At the BEEF-vdW on rev-vdW-DF2 geometries level, an ordered monolayer of the phosphonic acid C2H7O3P (R-PO(OH)2 → RPO3H* + ½ H2, R = ethyl) on bare Cu(100) (5.26 molecules per nm², 2 per cell) (remark: not checked against measurements) shows a work function Φ of the uncoated substrate of 4.74 eV.
At the BEEF-vdW on rev-vdW-DF2 geometries level, an ordered monolayer of the carboxylic acid C3H6O2 (R-COOH → RCOO* + ½ H2, R = ethyl) on (110) face of bare molybdenum (2-molecule cell, 4.09 molecules/nm²) (remark: not checked against measurements) shows a work function Φ of the uncoated substrate of 4.80 eV.